calcium in Al17Ga19N36 was studied in HSE06 multiphonon capture (equal parabolas, linear coupling) plus radiative capture, where its log10 of the hole capture coefficient equals -6.57 cm³/s.

Within HSE06 multiphonon capture (equal parabolas, linear coupling) plus radiative capture, arsenic in Al10Ga26N36 is found to have a log10 of the hole capture coefficient of -7.41 cm³/s.

beryllium in Al8Ga28N36 was studied in HSE06 multiphonon capture (equal parabolas, linear coupling) plus radiative capture, where its log10 of the hole capture coefficient equals -4.17 cm³/s.

Within HSE06 multiphonon capture (equal parabolas, linear coupling) plus radiative capture, strontium in GaN is found to have a log10 of the hole capture coefficient of -7.63 cm³/s.